## Rh(111) (clean surface), MoF6 adsorbed, 0.99 nm² cell, gas at 10 Pa
transition-state theory on optB88-vdW//r2SCAN+rVV10 results
remark: not checked against measurements; its electronic state is in doubt; r2SCAN+rVV10's magnetism here may be an artefact
log10(equilibrium coverage) of the molecularly adsorbed species at 250 °C, as a fraction of sites and with reactions neglected: -1.9

## methylated amorphous SiO2 (a model of SiOCH), with 2.8 Si-CH3 and 1.4 OH per nm², tris(tert-butoxy)(hydroxy)silane adsorbed on a full inhibitor layer of (dimethylamino)trimethylsilane (bound by SiMe3(NMe2) + H* → SiC3H9* + C2H7N; 0.7 per nm²), 1.45 nm² cell, gas at 10 Pa
transition-state theory on optB88-vdW//r2SCAN+rVV10 results
remark: not checked against measurements; one patch of a glass that a learned potential made; the slab may have a lower form; with estimated vibrations
log10(equilibrium coverage) of the molecularly adsorbed species at 250 °C, as a fraction of sites and with reactions neglected: -4.3

## amorphous MoO3 with 4.1 OH/nm² (model of the native oxide on Mo), MoCl5 adsorbed on a full inhibitor layer of (dimethylamino)trimethylsilane (bound by SiMe3(NMe2) + H* → SiC3H9* + C2H7N; 2.7 per nm²), less one molecule per cell,, 1.46 nm² cell, gas at 10 Pa
transition-state theory on r2SCAN+rVV10 results
remark: not checked against measurements; one patch of a glass that a learned potential made; with estimated vibrations
log10(equilibrium coverage) of the molecularly adsorbed species at 400 °C, as a fraction of sites and with reactions neglected: -5.5

## W(110) with a (2×1) overlayer of 0.5 ML O in threefold hollow sites, MoCl5 adsorbed, 1.13 nm² cell, gas at 10 Pa
transition-state theory on optB88-vdW//r2SCAN+rVV10 results
remark: not checked against measurements
log10(equilibrium coverage) of the molecularly adsorbed species at 250 °C, as a fraction of sites and with reactions neglected: 0.0